Within r2SCAN+rVV10, a neutral native gold interstitial in orthorhombic Fr4AuCl3 [Cmmm, orthorhombic] (periodic cell with 32 atoms) is found to have a total spin magnetic moment of the cell of 1 Bohr magnetons and a highest spin moment of any atom of 0.137 Bohr magnetons.
Within DFT (LDA), gallium incorporated on the silicon sublattice in monoclinic SiWO5 [C2/c, monoclinic] (sublattice concentration 1/4) is found to have a total spin magnetic moment of the cell of 0.983 Bohr magnetons and a highest spin moment of any atom of 0.079 Bohr magnetons.
Within DFT-PBEsol, copper incorporated on the rhodium sublattice in tetragonal RhCoNiAl3 [P4mm, tetragonal] (sublattice concentration 1/4) (remark: doubtful) is found to have a total spin magnetic moment of the cell of 1.107 Bohr magnetons.
A neutral titanium-on-aluminum antisite defect (site 2 of 2) in orthorhombic Al4TiGeO10 [Amm2, orthorhombic] (periodic cell with 48 atoms) was studied in r2SCAN+D3(BJ), where its total spin magnetic moment of the cell equals 1 Bohr magnetons and its highest spin moment of any atom equals 0.459 Bohr magnetons.
Within DFT-PBEsol, zinc incorporated on the gallium sublattice in orthorhombic Ba2InGaO5 [Ima2, orthorhombic] (sublattice concentration 1/4) (remark: doubtful: the moment doesn't fit the electron count, so bands are partly filled on this k-mesh) is found to have a total spin magnetic moment of the cell of 0.778 Bohr magnetons and a highest spin moment of any atom of 0.130 Bohr magnetons.
Within DFT (r2SCAN), bromine incorporated on the chlorine sublattice (next to 1 Mn) in tetragonal Fr2MnCl4 [I4/mmm, tetragonal] (sublattice concentration 1/16) is found to have a total spin magnetic moment of the cell of 0.000 Bohr magnetons and a highest spin moment of any atom of 4.536 Bohr magnetons.
Titanium incorporated on the indium sublattice (site 2 of 5) in trigonal In5AlP2As4 [P3m1, trigonal] (Ti doping level: 20%) was studied in DFT (r2SCAN), where its total spin magnetic moment of the cell equals 1 Bohr magnetons and its highest spin moment of any atom equals 0.873 Bohr magnetons.
Within DFT (r2SCAN), a neutral native phosphorus interstitial in monoclinic CsTaP2O8 [C2/m, monoclinic] (periodic cell with 48 atoms) is found to have a total spin magnetic moment of the cell of 1 Bohr magnetons and a highest spin moment of any atom of 0.212 Bohr magnetons.